With r2SCAN, we obtain for Co at the (20-21)[1-210] symmetric tilt grain boundary of hcp Ru (site of lowest segregation energy, one solute atom per 0.72 nm²) a shortest Co-Ru distance from the solute of 2.33 Å, a Bader charge of the Co solute of 0.14 e, a Hirshfeld magnetic moment of the Co solute of 1.49 μB and a Voronoi volume of the Co solute of 13.4 Å³.